GGA-PBEsol gives a (10-11)-oriented surface of Ni3Sn2 [R-3m] (film thickness 13.2 Å) a work function Φ of 4.53 eV.
PET-OMat-S (machine-learned potential) gives Ti5CrN6 [C2/m] (remark: not the ground state) an incompressibility of 262 GPa.